First-principles data

At the r2SCAN level, Mg2CdZn5O8 (magnesium cadmium zinc oxide) (Cm, monoclinic) (+0.5% isotropic strain within the (001) plane) shows a volume of 12 Å³/atom.
Experimentally, unstrained PbS (cubic, Fm-3m) has a band gap of 0.41 eV (298 K). According to HSE06, lead sulphide (PbS) (Fm-3m, cubic) (same cell size and shape as PbSe) has a calculated band gap of 1.2 eV.
According to LDA, Zn3SeTe2 (P3m1, trigonal) (remark: doubtful) has a static dielectric constant of 12.
At the RPBE level, epsilon-Hf3N2 (under uniaxial strain of +2% in the [0001] direction, other dimensions fixed) shows a density of states within about 0.2 eV of the Fermi level of 0.308 states/eV per atom, an energy relative to the unstrained cell of 6.859 meV/atom and a uniaxial stress, positive in tension of 7.300 GPa.
According to PBE, a sheet of GaN (remark: without LO-TO splitting) has a highest zone-center phonon of 706 cm-1.
According to HSE06, SnGe2SeTe2 (P-3m1) has a calculated band gap of 0.2 eV.
According to PBE, YScInN3 (yttrium scandium indium nitride) (I4mm, tetragonal) (remark: doubtful) has a static dielectric constant of 122.
At the PET-OMat-S (machine-learned potential) level, In2GaAs3 (indium gallium arsenide) (Cm, monoclinic) (ordered variant in Imm2) shows a volume of 28 Å³/atom.
At the PET-OMAD-S (machine-learned potential) level, a 2D slab of aluminum triiodide (AlI3) shows a lowest optical phonon at the zone centre (negative if imaginary) of 46.77 cm⁻¹.
According to PET-MAD-S 1.6 (machine-learned potential), HfTi3O8 (hafnium titanium oxide) (C2/m, monoclinic) (-1% isotropic strain within the (100) plane) has an energy relative to the unstrained cell of 2.148 meV/atom and a mean in-plane stress, positive in tension of -3.149 GPa.
Experiment gives GaFe3 (Fm-3m) an ordered moment of 2.18 μB (for Fe, 298 K, site D). According to LDA (VWN), D03 GaFe3 (spins antiparallel between neighbouring (110) planes) has a density of states within about 0.4 eV of the Fermi level of 1.253 states/eV per atom and a largest spin moment on one atom of 2.152 μB.
At the LDA level, IrPt3Ge2Si2 (Pm, monoclinic) (remark: doubtful: it includes the strain energy of another functional's geometry) shows a formation energy of -0.6 eV/atom.